DFT results

formula  theory  energy from the start [eV]
Si: silicon with 1 B and 2 O added, and 2 Si removed, in charge state −1, structure f3b24e  Ours   (PBEsol)  0.26
CdTe: CdTe with 1 In and 1 P added, and 1 Cd and 2 Te removed, in charge state −2, structure 5e9b67  Ours   (PBEsol)  0.27
GaN: GaN with 1 Al and 2 H added, and 1 Ga removed, in charge state +2, structure fbb4e1  Ours   (PBEsol)  -0.21
Al2O3: α-Al2O3 with 1 Ga and 1 O added, and 1 Al removed, structure 37a1af  Ours   (PBEsol)  -0.21
HfO2: the (−111) surface of monoclinic HfO2 with 2 Cl, 2 F and 2 H added, structure 1c8206  Ours   (PBEsol)  -0.38
SiC: 4H-SiC with 2 Al, 1 C and 1 N added, and 2 Si removed, in charge state −2, structure 50d97c  Ours   (PBEsol)  -3.61
SiO2: α-quartz with 1 N added and 2 O removed, in charge state +1, structure 42fda0  r2SCAN meta-GGA  -0.30
MgO: MgO with 1 B and 2 H added, and 1 Mg removed, in charge state +1, structure 3ee235  Ours   (PBEsol)  -1.81